With HSE06 ΔSCF on r²SCAN+rVV10 geometries, we obtain for a surface Zr atom (bonded to 6 O, and to O of the adsorbate; 1.1 Å below the adsorbate-free surface's top heavy atom; one of 2 alike) beside the adsorbed product of the step MoO2Cl2 → MoO2Cl* + Cl* on clean monoclinic ZrO2(-111) surface (coverage = 0.75/nm2) (remark: its lab check passed, but had no case like this; its calibration, in a metal, may not carry over; the product may have lower forms; less sure for a transition metal in a compound) a core-level Zr 3d5/2 binding energy (from the vacuum level of the adsorbate-free surface, calibrated to one measured line) of 186.68 eV.